First-principles data

- the reaction MoH2Cp2* → MoHCp2* + H* on Mo(110) precovered with 11.4 H per nm², 1.75 nm² cell: RPBE//rev-vdW-DF2 (remark: an adsorbed state may be short-lived) barrier height from the adsorbed reactant to the transition state 0.40 eV
- direct dissociation of CF* to adsorbed C and adsorbed F over Rh(211): optB88-vdW//rev-vdW-DF2 (remark: the same calculation in rev-vdW-DF2 missed its lab check) barrier height from the adsorbed reactant to the transition state 0.74 eV
- reaction Ru(C6H6)(chd)* → Ru(chd)* + C6H6* on Ru(0001) precovered with 7.5 O per nm², 1.59 nm² cell, chd: 1,3-cyclohexadiene: r²SCAN+rVV10//rev-vdW-DF2 (remark: the same calculation in rev-vdW-DF2 missed its lab check on clean surfaces' barriers; DFT didn't follow the whole path; the saddle is mainly another motion than the bond's breaking) barrier height from the adsorbed reactant to the transition state 1.24 eV
- scission of surface-bound CCHCC into surface-bound CHC and C2 on Ir(211): optB88-vdW//rev-vdW-DF2 (remark: the same calculation in rev-vdW-DF2 missed its lab check) barrier height from the adsorbed reactant to the transition state 1.05 eV